DFT results

Formula, Theory, Remark, Result
Mo(100)–ML WSSe (S side down) interface, r2SCAN+rVV10 with HSE06 band edges, "this method failed a lab check: a barrier's change between two contacts, against spectra", electron barrier 0.535 eV; hole barrier 1.39 eV
RuAl(110) on corundum-type Al2O3(0001), r2SCAN+rVV10 with HSE06 band edges, -, electron barrier 5.07 eV
Fm-3m Pb(111) on P4/nmm PrOI(001), r2SCAN+rVV10 with HSE06 band edges, this method failed a lab check: a barrier's change between two metals on one substrate; 4f levels left out, electron barrier 1.18 eV; hole barrier 3.14 eV
"Pm-3m RuAl(110) on C2/m As2Te3(100), fit 4", r2SCAN+rVV10 with HSE06 band edges, this method failed a lab check: a barrier's change between two metals on one substrate, electron barrier 0.297 eV; hole barrier 0.368 eV
orthorhombic Cu2HgSiS4(010) covered by cubic Au(110), r2SCAN+rVV10 with HSE06 band edges, this method failed a lab check: a barrier's change between two metals on one substrate, electron barrier 0.566 eV; hole barrier 1.07 eV
"trigonal Hf2N2S(0001) covered by cubic Pt(111), fit 2", r2SCAN+rVV10 with HSE06 band edges, this method failed a lab check: a barrier's change between two metals on one substrate, electron barrier 0.507 eV; hole barrier 1.24 eV
orthorhombic BaPdS2(110) covered by monoclinic TaAs2(100), r2SCAN+rVV10 with HSE06 band edges, this method failed a lab check: a barrier's change between two metals on one substrate, electron barrier 0.0350 eV; hole barrier 1.17 eV
W deposited on SiGe(100), r2SCAN with HSE06 band edges, -, electron barrier 0.692 eV; hole barrier 0.342 eV